With r²SCAN+rVV10, we obtain for ZrLaN2 (R-3m, rhombohedral) a particle elongation (Gibbs–Wulff construction) of 1.04, an equilibrium morphology flatness of 1, a fractional area of the dominant set of symmetry-equivalent faces on the Wulff polyhedron of 93 %, a weighted surface energy of the Wulff shape of 1.33 J m-2, a formation energy of a 5-nanometer particle of -1.666 eV atom⁻¹ and a degree of sphericity of the equilibrium crystal habit of 0.83.
With r2SCAN, we obtain for Cl_{i} in orthorhombic NiSi (Pnma, orthorhombic) an effective volume of one added chlorine atom of 29.6 Å3 and a change in total cell magnetisation on addition of one chlorine atom of 0.00 μ_B.
Calculations on LaMgNi3B (P6/mmm) with r²SCAN+rVV10 yield a ρ_calc of 6.79 g cm⁻³, a decomposition energy (negative if stable) of 25 meV per atom, a cohesive energy (E_coh) of 4.85 eV atom⁻¹ and a density of states at the Fermi level of 0.47 per eV per atom.
With r²SCAN+rVV10, we obtain for Sc4GeS3 (C2/m, monoclinic) an atomic volume of 18.4 A^3/atom.